Computed values

* amorphous indium zinc oxide with an atomic In:Zn ratio of 1:5, no defects, quench #1: LAK ΔSCF on r2SCAN geometries (remark: such values missed their lab check; a learned potential made the glass) change in mean BE(O 1s) − mean BE(In 3d) vs. crystalline In2O3 -0.08 eV, change in mean BE(O 1s) − mean BE(Zn 2p) vs. crystalline ZnO -0.35 eV
* amorphous indium gallium oxide with an atomic In:Ga ratio of 1:2, no defects, quench #2: HSE06 ΔSCF on r2SCAN geometries (remark: such values missed their lab check; a learned potential made the glass) change in mean BE(O 1s) − mean BE(In 3d) vs. crystalline In2O3 0.18 eV, Δ[E_B(O 1s) − E_B(Ga 2p)] (mean binding energies, relative to crystalline β-Ga2O3) -0.23 eV
* a-InGaZnO4 cooled at a rate of 270 × 10¹² K/s, no defects, quench #5: HSE06 ΔSCF on r2SCAN geometries (remark: such values missed their lab check; a learned potential made the glass) change in mean BE(O 1s) − mean BE(In 3d) vs. crystalline In2O3 0.03 eV, Δ[E_B(O 1s) − E_B(Ga 2p)] (mean binding energies, relative to crystalline β-Ga2O3) -0.35 eV, change in mean BE(O 1s) − mean BE(Zn 2p) vs. crystalline ZnO -0.28 eV
* amorphous indium gallium zinc oxide with an atomic ratio of In:Ga:Zn = 3:1:2, defect-free: HSE06 ΔSCF on r2SCAN geometries (remark: such values missed their lab check; a learned potential made the glass) change in the mean binding-energy difference O 1s less In 3d (relative to crystalline In2O3, highest of 7 quenched samples) 0.09 eV, 1σ dispersion over 7 quenched configurations of the change in the site-averaged BE difference, O 1s minus In 3d 0.06 eV, change in the mean binding-energy difference O 1s less Zn 2p (relative to crystalline ZnO, mean over 7 quenched samples) -0.36 eV, change in the mean binding-energy difference O 1s less Zn 2p (relative to crystalline ZnO, lowest of 7 quenched samples) -0.44 eV, change in the mean binding-energy difference O 1s less Zn 2p (relative to crystalline ZnO, highest of 7 quenched samples) -0.28 eV, 1σ dispersion over 7 quenched configurations of the change in the site-averaged BE difference, O 1s minus Zn 2p 0.05 eV
* amorphous indium gallium zinc oxide with an atomic ratio of In:Ga:Zn = 2:1:1, no defects, quench #7: r2SCAN ΔSCF (remark: such values missed their lab check; a learned potential made the glass) change in mean BE(O 1s) − mean BE(In 3d) vs. crystalline In2O3 -0.01 eV, Δ[E_B(O 1s) − E_B(Ga 2p)] (mean binding energies, relative to crystalline β-Ga2O3) -0.38 eV, change in mean BE(O 1s) − mean BE(Zn 2p) vs. crystalline ZnO -0.42 eV
* amorphous In-Ga-Zn oxide (In:Ga:Zn = 1:3:2), defect-free, quenched sample 4: r2SCAN ΔSCF (remark: such values missed their lab check; a learned potential made the glass) change in mean BE(O 1s) − mean BE(In 3d) vs. crystalline In2O3 0.42 eV, Δ[E_B(O 1s) − E_B(Ga 2p)] (mean binding energies, relative to crystalline β-Ga2O3) -0.10 eV, change in mean BE(O 1s) − mean BE(Zn 2p) vs. crystalline ZnO -0.14 eV
* amorphous indium gallium zinc oxide with an atomic ratio of In:Ga:Zn = 1:1:4, no defects, quench #4: LAK ΔSCF on r2SCAN geometries (remark: such values missed their lab check; a learned potential made the glass) change in mean BE(O 1s) − mean BE(In 3d) vs. crystalline In2O3 0.03 eV, Δ[E_B(O 1s) − E_B(Ga 2p)] (mean binding energies, relative to crystalline β-Ga2O3) -0.29 eV, change in mean BE(O 1s) − mean BE(Zn 2p) vs. crystalline ZnO -0.37 eV
* amorphous indium gallium zinc oxide with an atomic ratio of In:Ga:Zn = 3:1:1, no defects, quench #1: LAK ΔSCF on r2SCAN geometries (remark: such values missed their lab check; a learned potential made the glass) change in mean BE(O 1s) − mean BE(In 3d) vs. crystalline In2O3 -0.03 eV, Δ[E_B(O 1s) − E_B(Ga 2p)] (mean binding energies, relative to crystalline β-Ga2O3) -0.36 eV, change in mean BE(O 1s) − mean BE(Zn 2p) vs. crystalline ZnO -0.33 eV
* amorphous indium gallium zinc oxide with an atomic ratio of In:Ga:Zn = 2:3:1, no defects, quench #1: r2SCAN ΔSCF (remark: such values missed their lab check; a learned potential made the glass) change in mean BE(O 1s) − mean BE(In 3d) vs. crystalline In2O3 0.29 eV, Δ[E_B(O 1s) − E_B(Ga 2p)] (mean binding energies, relative to crystalline β-Ga2O3) -0.36 eV, change in mean BE(O 1s) − mean BE(Zn 2p) vs. crystalline ZnO -0.10 eV
* amorphous In-Ga oxide (In:Ga = 1:1), defect-free: HSE06 ΔSCF on r2SCAN geometries (remark: such values missed their lab check; a learned potential made the glass) change in the mean binding-energy difference O 1s less In 3d (relative to crystalline In2O3, highest of 4 quenched samples) 0.07 eV, 1σ dispersion over 4 quenched configurations of the change in the site-averaged BE difference, O 1s minus In 3d 0.03 eV
* amorphous indium gallium zinc oxide with an atomic ratio of In:Ga:Zn = 2:1:3, no defects, quench #1: HSE06 ΔSCF on r2SCAN geometries (remark: such values missed their lab check; a learned potential made the glass) change in mean BE(O 1s) − mean BE(In 3d) vs. crystalline In2O3 0.02 eV, Δ[E_B(O 1s) − E_B(Ga 2p)] (mean binding energies, relative to crystalline β-Ga2O3) -0.41 eV, change in mean BE(O 1s) − mean BE(Zn 2p) vs. crystalline ZnO -0.37 eV
* amorphous indium gallium zinc oxide with an atomic ratio of In:Ga:Zn = 5:1:3, no defects, quench #4: r2SCAN ΔSCF (remark: such values missed their lab check; a learned potential made the glass) change in mean BE(O 1s) − mean BE(In 3d) vs. crystalline In2O3 0.10 eV, Δ[E_B(O 1s) − E_B(Ga 2p)] (mean binding energies, relative to crystalline β-Ga2O3) -0.40 eV, change in mean BE(O 1s) − mean BE(Zn 2p) vs. crystalline ZnO -0.51 eV
* amorphous indium gallium zinc oxide with an atomic ratio of In:Ga:Zn = 1:2:1, no defects, quench #2: LAK ΔSCF on r2SCAN geometries (remark: such values missed their lab check; a learned potential made the glass) change in mean BE(O 1s) − mean BE(In 3d) vs. crystalline In2O3 0.07 eV, Δ[E_B(O 1s) − E_B(Ga 2p)] (mean binding energies, relative to crystalline β-Ga2O3) -0.27 eV, change in mean BE(O 1s) − mean BE(Zn 2p) vs. crystalline ZnO -0.37 eV
* amorphous indium zinc oxide with an atomic In:Zn ratio of 1:3, no defects, quench #2: HSE06 ΔSCF on r2SCAN geometries (remark: such values missed their lab check; a learned potential made the glass) change in mean BE(O 1s) − mean BE(In 3d) vs. crystalline In2O3 -0.01 eV, change in mean BE(O 1s) − mean BE(Zn 2p) vs. crystalline ZnO -0.42 eV
* amorphous indium gallium zinc oxide with an atomic ratio of In:Ga:Zn = 2:2:1, defect-free: HSE06 ΔSCF on r2SCAN geometries (remark: such values missed their lab check; a learned potential made the glass) change in the mean binding-energy difference O 1s less In 3d (relative to crystalline In2O3, highest of 8 quenched samples) 0.10 eV, 1σ dispersion over 8 quenched configurations of the change in the site-averaged BE difference, O 1s minus In 3d 0.04 eV, change in the mean binding-energy difference O 1s less Zn 2p (relative to crystalline ZnO, mean over 8 quenched samples) -0.27 eV, change in the mean binding-energy difference O 1s less Zn 2p (relative to crystalline ZnO, lowest of 8 quenched samples) -0.42 eV, change in the mean binding-energy difference O 1s less Zn 2p (relative to crystalline ZnO, highest of 8 quenched samples) -0.16 eV, 1σ dispersion over 8 quenched configurations of the change in the site-averaged BE difference, O 1s minus Zn 2p 0.1 eV
* amorphous indium gallium oxide with an atomic In:Ga ratio of 3:1, no defects, quench #1: HSE06 ΔSCF on r2SCAN geometries (remark: such values missed their lab check; a learned potential made the glass) change in mean BE(O 1s) − mean BE(In 3d) vs. crystalline In2O3 -0.01 eV, Δ[E_B(O 1s) − E_B(Ga 2p)] (mean binding energies, relative to crystalline β-Ga2O3) -0.43 eV
* amorphous In2O3 (a-In2O3), no defects, quench #2: HSE06 ΔSCF on r2SCAN geometries (remark: such values missed their lab check; a learned potential made the glass) change in mean BE(O 1s) − mean BE(In 3d) vs. crystalline In2O3 -0.14 eV
* amorphous indium gallium oxide with an atomic In:Ga ratio of 1:5, no defects, quench #1: HSE06 ΔSCF on r2SCAN geometries (remark: such values missed their lab check; a learned potential made the glass) change in mean BE(O 1s) − mean BE(In 3d) vs. crystalline In2O3 0.24 eV, Δ[E_B(O 1s) − E_B(Ga 2p)] (mean binding energies, relative to crystalline β-Ga2O3) -0.11 eV
* amorphous indium zinc oxide with an atomic In:Zn ratio of 2:1, no defects, quench #1: r2SCAN ΔSCF (remark: such values missed their lab check; a learned potential made the glass) change in mean BE(O 1s) − mean BE(In 3d) vs. crystalline In2O3 -0.14 eV, change in mean BE(O 1s) − mean BE(Zn 2p) vs. crystalline ZnO -0.60 eV
* amorphous In-Ga-Zn oxide (In:Ga:Zn = 4:1:1), defect-free: HSE06 ΔSCF on r2SCAN geometries (remark: such values missed their lab check; a learned potential made the glass) change in the mean binding-energy difference O 1s less In 3d (relative to crystalline In2O3, highest of 4 quenched samples) 0.12 eV, 1σ dispersion over 4 quenched configurations of the change in the site-averaged BE difference, O 1s minus In 3d 0.09 eV, change in the mean binding-energy difference O 1s less Zn 2p (relative to crystalline ZnO, mean over 4 quenched samples) -0.51 eV, change in the mean binding-energy difference O 1s less Zn 2p (relative to crystalline ZnO, lowest of 4 quenched samples) -0.63 eV, change in the mean binding-energy difference O 1s less Zn 2p (relative to crystalline ZnO, highest of 4 quenched samples) -0.44 eV, 1σ dispersion over 4 quenched configurations of the change in the site-averaged BE difference, O 1s minus Zn 2p 0.08 eV
* amorphous indium gallium zinc oxide with an atomic ratio of In:Ga:Zn = 10:1:1, no defects, quench #4: HSE06 ΔSCF on r2SCAN geometries (remark: such values missed their lab check; a learned potential made the glass) change in mean BE(O 1s) − mean BE(In 3d) vs. crystalline In2O3 -0.18 eV, Δ[E_B(O 1s) − E_B(Ga 2p)] (mean binding energies, relative to crystalline β-Ga2O3) -0.39 eV, change in mean BE(O 1s) − mean BE(Zn 2p) vs. crystalline ZnO -0.55 eV
* amorphous indium gallium zinc oxide with an atomic ratio of In:Ga:Zn = 5:1:6, no defects, quench #1: LAK ΔSCF on r2SCAN geometries (remark: such values missed their lab check; a learned potential made the glass) change in mean BE(O 1s) − mean BE(In 3d) vs. crystalline In2O3 -0.01 eV, Δ[E_B(O 1s) − E_B(Ga 2p)] (mean binding energies, relative to crystalline β-Ga2O3) -0.52 eV, change in mean BE(O 1s) − mean BE(Zn 2p) vs. crystalline ZnO -0.47 eV
* amorphous indium zinc oxide with an atomic In:Zn ratio of 1:2, no defects, quench #1: r2SCAN ΔSCF (remark: such values missed their lab check; a learned potential made the glass) change in mean BE(O 1s) − mean BE(In 3d) vs. crystalline In2O3 -0.07 eV, change in mean BE(O 1s) − mean BE(Zn 2p) vs. crystalline ZnO -0.59 eV
* amorphous indium zinc oxide with an atomic In:Zn ratio of 5:1, no defects, quench #1: HSE06 ΔSCF on r2SCAN geometries (remark: such values missed their lab check; a learned potential made the glass) change in mean BE(O 1s) − mean BE(In 3d) vs. crystalline In2O3 -0.11 eV, change in mean BE(O 1s) − mean BE(Zn 2p) vs. crystalline ZnO -0.60 eV